Task: estimate the transition-state theory with Eckart tunneling on PW6B95-D3(BJ)//ωB97X-D3(BJ) result for the protolytic elimination of HF from GaF3 + HCl to form GaClF2 in the gas phase (remark: the same calculation in ωB97M-V missed its lab check on rates; overstated, as the saddle lies below the reactants).
Answer: log10 k at 100 °C (high-pressure limit, k in cm³ molecule⁻¹ s⁻¹) -9.5, log10 k at 200 °C (high-pressure limit, k in cm³ molecule⁻¹ s⁻¹) -9.8, log10 k at 300 °C (high-pressure limit, k in cm³ molecule⁻¹ s⁻¹) -10.2 and log10 k at 400 °C (high-pressure limit, k in cm³ molecule⁻¹ s⁻¹) -10.5

Task: estimate the r2SCAN+rVV10 result for wurtzite AlN with Sc on 25% of the cation sites, with the dopants filling whole columns along c (stress-free, Al36Sc12N48 cell, single domain).
Answer: e33 2.21 C m⁻², e31 -0.72 C m⁻², e15 -0.28 C m⁻² and effective piezoelectric stress coefficient e31,f of a clamped film -1.79 C m⁻²

Task: estimate the ωB97M-V//r2SCAN+rVV10 result for the reaction Al* + F* + Zn(C2H5)2(g) → Al(C2H5)* + ZnF(C2H5)(g) at a top Al atom (originally bonded to 5 F) on glassy AlF3 (1.39 nm² slab cell) (remark: not checked against measurements; one site of one small amorphous model).
Answer: ligand uptake energy (negative = exothermic) 0.65 eV

Task: estimate the HSE06-D3(BJ)//r2SCAN+rVV10 result for a full inhibitor layer of 3-hexyne (bound by hexyne + H* → C6H11*) on amorphous MoO3 with 4.1 OH per nm² (a model of molybdenum's native oxide) (1.46 nm² cell, 2.7 molecules per nm²) (remark: r2SCAN+rVV10 missed its lab check on layers' densities and losses; one patch of a glass that a learned potential made).
Answer: average reaction energy per molecule -1.73 eV and reaction energy for re-adsorption of the most weakly bound molecule -1.56 eV

Task: estimate the r²SCAN result for H interstitial in 1:1:4 (In:Ga:Zn) amorphous In-Ga-Zn oxide (156-atom supercell, sample 2, EF at the CBM, referenced to ½H2) (remark: a learned potential made the glass; the activation energy is too high, to judge by measurements).
Answer: E_f + Em (lowest formation energy, long-range migration barrier), q = +1 -0.06 eV

Task: estimate the HSE06 on r2SCAN geometries result for an O atom (bonded to 3 In and 1 Ga; 2.68 Å from the defect) at interstitial H (charge +1; as a hydroxyl; nearest metals In at 2.6 Å, Zn at 2.7 Å, In at 2.7 Å, Ga at 2.7 Å and In at 2.8 Å) in amorphous In-Ga-Zn oxide (In:Ga:Zn = 3:1:1) (remark: such values missed their lab check; a learned potential made the glass).
Answer: C_Q(¹⁷O) -2.41 MHz

Task: estimate the transition-state theory with Eckart tunneling on ωB97M-V//ωB97X-D3(BJ) result for the gas-phase oxidative addition of HI to Rh(CH2CHCH2)(CO)2 to form RhH(CH2CHCH2)I(CO)2 (remark: this method missed its lab check on rates; part of the path wasn't followed, so the barrier may be higher; overstated, as the saddle lies below the reactants; may be far slower at low pressure).
Answer: log10 k at 100 °C (high-pressure limit, k in cm³ molecule⁻¹ s⁻¹) -14.4, log10 k at 200 °C (high-pressure limit, k in cm³ molecule⁻¹ s⁻¹) -14.3, log10 k at 300 °C (high-pressure limit, k in cm³ molecule⁻¹ s⁻¹) -14.1 and log10 k at 400 °C (high-pressure limit, k in cm³ molecule⁻¹ s⁻¹) -14.0

Q: What does scalar-relativistic LDA give for an isolated pair of neutral Ni and Mo atoms (lowest electronic state found, relative to the separate atoms) (remark: not checked against measurements)?
A: The energy relative to the separated atoms at R = 0.25 Å is 11843.3 eV, the energy relative to the separated atoms at R = 0.3 Å is 7585.2 eV, the energy relative to the separated atoms at R = 0.35 Å is 5083.8 eV, the energy relative to the separated atoms at R = 0.4 Å is 3533.0 eV, the energy relative to the separated atoms at R = 0.45 Å is 2512.3 eV and the energy relative to the separated atoms at R = 0.5 Å is 1837.0 eV.

Task: estimate the ωB97X-D3(BJ) result for gaseous [(AlH3)2]⁻ (doublet, rearranged, anion of: aluminium trihydride dimer).
Answer: min. signed Hirshfeld charge on one Al atom 0.01 e, Hirshfeld charge of the most positive aluminum atom 0.20 e, min. signed Hirshfeld charge on one H atom -0.22 e, Hirshfeld charge of the most positive hydrogen atom -0.15 e, lowest Hirshfeld atomic spin density among the Al atoms 0.06 and highest aluminum atomic spin population (Hirshfeld) 0.80

Task: estimate the PBE0-D3(BJ)//ωB97X-D3(BJ) result for the gas-phase dissociative electron attachment e⁻ + BMe2(SiCl3) → BMe2⁻ + SiCl3 (remark: not checked against measurements).
Answer: thermochemical threshold at 0 K 3.81 eV

Q: What does HSE06-D3(BJ)//r2SCAN+rVV10 give for the reaction O-H* + Ru(C6H6)(chd) → O-Ru(chd)(C6H6·H)* (Ru(C6H6)(chd) = (benzene)(1,3-cyclohexadiene)ruthenium) on amorphous WO3 with 4.1 OH per nm² (a model of tungsten's native oxide) (1.46 nm² cell) (remark: not checked against measurements; one patch of a glass that a learned potential made)?
A: The ΔE, separated reactants → adsorbed products is -0.93 eV.

Q: What does r2SCAN+rVV10 give for an MFM capacitor at 0 V (ferroelectric: tetragonal P4mm BaTiO3 (001), both electrodes: V (001)) (17 cation layers, TiO2-terminated, bcc V strained to match the film, abrupt interfaces, single domain) (remark: the same calculation in HSE06 missed its lab check; the electrode is strained by up to 5.9%; carriers spilled into the film in r2SCAN+rVV10, so barriers and fields reflect a pinned band edge, not the interface)?
A: The electron Schottky barrier height with polarization pointing away from the interface is 0.02 eV, the electron Schottky barrier height with polarization pointing toward the interface is -0.20 eV, the depth of the valence-band maximum below the electrode Fermi level (P away from the interface) is 2.19 eV and the hole Schottky barrier height with polarization pointing toward the interface is 2.41 eV.

Q: What does TASK give for missing O atom near the interface of an Al2O3 film on Al0.25Ga0.75N(0001) (3.2 Å inside the a-Al2O3 layer, measured from interface 2 with the N-face (000-1) of Al0.25Ga0.75N, site bonded to 3 Al atoms) (remark: one site in one model; includes a wider rearrangement of the stack; not converged with the cell's size; a lower structure may be missing; the same calculation in HSE06 missed its lab check)?
A: The ε(+2/+1) − E_VBM, Al0.25Ga0.75N is 2.31 eV.

Task: estimate the r2SCAN + Landauer transport result for Ru substituting for Si at the Σ11 (113)[1-10] symmetric tilt grain boundary in fluorite CoSi2 (1.07 solute atoms per nm²) (remark: this method missed its lab check on pure metals' clean boundaries; may not be converged).
Answer: RA_doped − RA_clean 0 fΩ m², AR 1.98 fΩ m², mean electron reflection probability 61.4 % and specific Landauer conductance (per unit area) 0.3096 ×10¹⁵ S/m²

Task: estimate the RPBE on rescaled rev-vdW-DF2 geometries result for Si-terminated NiSi2(111) with one Ni atom 0.7 Å below the surface replaced by Ga (off-site relaxation of Ga) (remark: the same calculation in rev-vdW-DF2 missed its lab check on pure metals).
Answer: substitution energy ΔE_sub (Ga source: GaH3 gas minus 3/2 H2, Ni sink: bulk ferromagnetic Ni) 0.65 eV and energy of segregation from the corresponding site 3.8 Å deep to this site (negative if favorable) -1.37 eV

Q: What does r2SCAN-D4//ωB97X-D3(BJ) give for the gas-phase dissociative ionization e⁻ + GaMe3(NH3) → GaMe3⁺ + NH3 + 2 e⁻ (remark: not checked against measurements)?
A: The thermochemical threshold at 0 K is 9.04 eV.

Task: estimate the r²SCAN result for a Ga atom (bonded to 4 O; 3.91 Å from the defect) at interstitial H (charge -1; as a hydroxyl; nearest metals Zn at 2.3 Å, Ga at 2.4 Å, Ga at 2.4 Å, In at 2.8 Å and In at 2.9 Å) in amorphous In-Ga-Zn oxide (In:Ga:Zn = 2:2:1) (remark: not checked against measurements; a learned potential made the glass; it may ionize in a larger cell; metals trap two of the electrons, and in HSE06 such forms are almost never as stable as charge +1; without the cell's charged background, about 0.2 eV higher per unit of positive charge; with the core hole its sign may differ).
Answer: Ga 1s XPS binding energy shift (initial-state approximation) referenced to the mean of all Ga sites in the defect-free film -0.18 eV and initial-state ΔBE(Ga 1s) vs. the same atom without the defect 0.01 eV

Q: What does HSE06 give for (N2)_i in a-GaZnO (Ga:Zn = 5:1) (void-adjacent site, q = 0 geometry: N2 molecule, no metal bond on one N, d(N–Zn) = 2.44 Å for the other, EF = E_CBM, referenced to gas-phase N2) (remark: a learned potential made the glass; not checked against measurements; without dispersion; one site in one model)?
A: The ΔEf (charge 0) is 2.05 eV.

Task: estimate the r²SCAN result for an O atom (bonded to 2 Ga and 1 Zn; to 3 Ga without the defect; 1.81 Å from the defect) at an O vacancy holding two H (charge +2; as one H on metal and a hydroxyl; the missing O was bonded to 2 Ga and 1 Zn; nearest metals Ga at 1.7 Å, Zn at 1.9 Å, Ga at 2.5 Å, Ga at 3.1 Å and In at 3.5 Å) in amorphous InGaZnO_x (In/Ga/Zn molar ratio 1/3/2) (remark: not checked against measurements; a learned potential made the glass; without the cell's charged background, about 0.2 eV higher per unit of positive charge; with the core hole its sign may differ).
Answer: O 1s XPS binding energy shift (initial-state approximation) referenced to the mean of all O sites in the defect-free film 0.04 eV and initial-state ΔBE(O 1s) vs. the same atom without the defect 0.06 eV

Q: What does r2SCAN ΔSCF give for a F substitutional on O in α-quartz germanium(IV) oxide (#152) (charge -1, atom: O with 2 Ge at 1.73 to 1.86 Å, 2.7 Å from the defect) (remark: such values missed their lab check)?
A: The ΔBE(O 1s) vs. defect-free bulk is -1.61 eV, the initial-state component of the oxygen 1s XPS chemical shift, referenced to the defect-free host is -1.34 eV and the final-state relaxation contribution to the O 1s BE shift from the perfect-lattice value is -0.27 eV.

Task: estimate the HSE06 on r2SCAN geometries result for an O atom (neighbours Ga at 1.87 Å (which has 3 O), In at 2.09 Å (5 O), In at 2.13 Å (6 O); 2.33 Å from the defect) at an O vacancy (charge +1; the missing O was bonded to 2 In and 1 Ga; nearest metals Ga at 1.3 Å, In at 2.3 Å, In at 3.0 Å, Zn at 3.1 Å and Zn at 3.6 Å) in amorphous InGaZnO4 (cooled at 270 K/ps) (remark: a learned potential made the glass; it may ionize in a larger cell; this form is never the stable one in HSE06).
Answer: local s spin magnetization inside the PAW sphere 0.007 electrons and p-orbital spin population in the atom's PAW sphere 0.034 electrons

Q: What does r2SCAN-D4//ωB97X-D3(BJ) give for the gas-phase ion-pair formation e⁻ + GeMe2(NH2)2 → GeMe2(NH2)⁺ + NH2⁻ + e⁻ (remark: not checked against measurements)?
A: The thermochemical threshold at 0 K is 8.97 eV.

Q: What does LAK give for Mg2Pb (dimagnesium plumbide) (#62) (r2SCAN cell and atomic positions, with c > a > b)?
A: The ρλ along the a axis at constant λ is 24.5 ×10⁻¹⁶ Ω m², the ρλ along the b axis at constant λ is 21.7 ×10⁻¹⁶ Ω m², the ρλ along the c axis at constant λ is 30.9 ×10⁻¹⁶ Ω m² and the resistivity × mean free path (constant MFP, based on direction-averaged conductivity) is 25.2 ×10⁻¹⁶ Ω m².

Task: estimate the r2SCAN with semicore states result for an O atom (bonded to 2 In and 2 Zn at 1.96 to 2.15 Å) in amorphous ternary oxide containing indium and zinc in a mole ratio of 1 to 3 (pristine structure from quench run 3) (remark: such values missed their lab check; a learned potential made the glass).
Answer: C_Q(¹⁷O) 2.11 MHz